Calculated properties

ωB97X-D3(BJ) gives the reactant complex of the gas-phase protolysis In(CH3O)2Cl + CH3OH → In(CH3O)3 + HCl (singlet) a distance between the In and Cl atoms whose bond is broken in the reaction of 2.32 Å, a Mayer bond order of the reaction's scissile In–Cl bond of 0.97, a distance between the H and O atoms whose bond is broken in the reaction of 0.97 Å, a Mayer bond order of the reaction's scissile H–O bond of 0.91, an In–O distance (bond formed in the reaction) of 2.26 Å and a Mayer bond order of the new In–O bond made by the reaction of 0.35.